First-principles data

* monoclinic As4 Be1 Ge1 Si1 Zn1 (space group C2): r2SCANh (remark: doubtful: it includes the strain energy of another functional's geometry) energy of mixing from BeZnSi2As4 and BeZnGe2As4 in the C2 structure 1.037 meV/atom